Calculated properties

- boron adatom on boron-precovered iridium (211) (3.7 × 10¹⁴ preadsorbed atoms/cm²), periodic surface cell of 1.09 square nanometres: optB88-vdW//rev-vdW-DF2 (remark: the same calculation in rev-vdW-DF2 missed its lab check on clean surfaces) ΔEf [BH3(g)/H2(g) reference] -0.94 eV, change in adsorption energy relative to the clean surface (positive = weaker binding) 1.04 eV
- CH2OH on Ru(10-15) with 0.6 p-cymene nm⁻² preadsorbed, 1.69 nm² cell, cymene: p-cymene: optB88-vdW//rev-vdW-DF2 (remark: the same calculation in rev-vdW-DF2 missed its lab check on clean surfaces; the search may have missed a lower arrangement of the layer) formation energy referenced to gas-phase CH4, H2O and H2 0.33 eV
- Rh(100) with adsorbed CHCCHCHCC: RPBE//rev-vdW-DF2 (remark: the same calculation in rev-vdW-DF2 missed its lab check) ΔEf [CH4(g)/H2(g) reference] 7.54 eV
- interstitial O near the interface of SiO2 on the polar faces of 4H-SiC, 0.6 Å into the amorphous SiO2 from interface 2, the C face, (000-1), of 4H-SiC against SiO2, bonded to 1 C + 2 Si at charge +2, bonded to 2 Si at charge -2, Fermi level at the VBM of 4H-SiC, against O2 molecules: hybrid DFT (HSE06) (remark: one site in one model; not checked against measurements) defect formation energy in charge state +1 -1.26 eV, defect formation energy in charge state 0 -2.20 eV, defect formation energy in charge state -1 0.93 eV, defect formation energy in charge state -2 3.64 eV